Crystal, Space group, System, Method, Thermopower of the undoped material at 900 K with DOS-proportional scattering [μV/K]
Sr7Sn2Bi2, R-3m, "temperature: 900, bands: hse06", "Boltzmann transport with scattering in proportion to the density of states (r2SCAN's bands fitted to HSE06's, with spin-orbit coupling)", -563